Calculated properties

When In2GaAlS6 (R3) is calculated with SevenNet-l3i5 (machine-learned potential), the V/N is 20.5 A^3/atom.